Computed values

The (100) surface of La5NiTe2 (Pbam) (8.1 Å film) was studied in DFT-PBEsol, where its DOS within ~0.2 eV of E_F equals 1.409 states/eV per atom.

Within TPSS, the neutral point defect V_Ge in GeMg₂O₄ (Fddd) (vs. pure elements, 28 atoms/cell) (remark: doubtful: it includes the strain energy of another functional's geometry) is found to have an E_f of 10.6 eV.

The (100) surface of Li4OBr2 (I4/mmm) (9.7 Å film) was studied in HSE12s, where its EA equals 1.6 eV.

The point defect N_O (next to 1 Cr, 2 Ni and 1 Zn) in CrNiO₄Zn (Imma) (1 of 16 replaced) was studied in r2SCAN+rVV10, where its DOS within ~0.4 eV of E_F equals 0.319 states/eV per atom, its spin polarization ratio near the Fermi energy equals 99.24 %, its total spin moment per cell equals 15 μ_B and its highest spin magnetic moment among all atomic sites equals 2.345 μ_B.